Computed values

Formula; System; Functional; Shortest oxygen-molybdenum distance [angstrom]; Bader charge on the oxygen solute [e]; Voronoi cell volume of the O solute [Å3]
bcc Mo asymmetric Σ75 (3 -4 0)/(2 -11 10) GB, 52.2° misorientation, with interstitial O; 142 sites prescreened with a machine-learned potential, this one at rank 104 from the most stable, 0.67 solute atoms per square nanometre; DFT-r2SCAN; 1.99; -1.25; 10.5